Calculations on an In_Sn center (site 1 of 2) in CdSnO₂ in P2₁/m (1/8 substitution) with r²SCAN+rVV10 yield a net μ_spin per cell of 1 Bohr magnetons and a maximum spin magnetic moment on a single atom of 0.069 Bohr magnetons.

Calculations on a Co_W center in 2H-tungsten diselenide in P6₃/mmc (1/8 substitution) with mTASK yield a net μ_spin per cell of 2.994 Bohr magnetons and a maximum spin magnetic moment on a single atom of 2.052 Bohr magnetons.

With r²SCAN+D3(BJ), we obtain for an Al_Zn center (site 2 of 3) in Mg₃Zn₃S₄Se₂ in P3m1 (1/12 substitution) (remark: doubtful) a net μ_spin per cell of 0.480 Bohr magnetons and a maximum spin magnetic moment on a single atom of 0.046 Bohr magnetons.

With r2SCAN, we obtain for a neutral Al vacancy (site 2 of 4) in GaAl2N2P in P1 (24-atom cell) (remark: doubtful) a net μ_spin per cell of 0.500 Bohr magnetons and a maximum spin magnetic moment on a single atom of 0.262 Bohr magnetons.

With PBEsol+SOC, we obtain for a neutral Bi vacancy in SrBi2O6 in P63/mcm (36-atom cell) a net μ_spin per cell of 5.006 Bohr magnetons, a maximum spin magnetic moment on a single atom of 0.685 Bohr magnetons and a magnitude of the largest atomic orbital magnetic moment of 0.003 Bohr magnetons.

Calculations on a neutral Bᵢ center in silicon dioxide (SiO₂) in P1 (supercell size: 24 atoms) with PBEsol yield a net μ_spin per cell of 1 Bohr magnetons and a maximum spin magnetic moment on a single atom of 0.164 Bohr magnetons.

With r2SCAN, we obtain for a neutral Al_Sb center in In₃AlAs₃Sb in Pmm2 (supercell size: 32 atoms) (remark: doubtful: the moment doesn't fit the electron count, so bands are partly filled on this k-mesh) a net μ_spin per cell of 1.516 Bohr magnetons and a maximum spin magnetic moment on a single atom of 0.234 Bohr magnetons.

With r2SCAN, we obtain for a Pb_Ga center in Sr₃Ga₃Si₂SbO₁₄ in P321 (1/6 substitution) a net μ_spin per cell of 1 Bohr magnetons and a maximum spin magnetic moment on a single atom of 0.192 Bohr magnetons.